Calculated properties

A substitutional Fe impurity (FeCu) in copper (1 out of 27) was studied in DFT (PBE), where its average distance from the dopant site to its 12 nearest neighbors equals 2.576 Å. A Mn-for-Ir substitution (MnIr) (next to 4 Co and 8 Ir) in CoIr [P4/nmm, no. 129] (Mn doping level: 25%) was studied in DFT (PBE) (remark: doubtful), where its average distance from the dopant site to its 12 nearest neighbors equals 2.617 Å and its relative change in mean atomic volume equals -2.215 %. Within DFT (PBEsol), a substitutional Ag impurity (AgMg) in hcp magnesium metal (1 out of 36) is found to have an average distance from the dopant site to its 12 nearest neighbors of 3.092 Å and a relative change in mean atomic volume of -1.573 %.